{"formula": "Lu3Ga5O12 garnet", "case": "Ta at the Ga position", "xc": "the study of a defect in HSE06 (with r²SCAN's lattice and size correction)", "deepest defect level from the nearest band edge (HSE06) [eV]": 0.68}